Formula, Space group, Functional, DOS near EF (about ±0.2 eV) [states/eV per atom]
LaCu2, P6/mmm, LDA, 0.617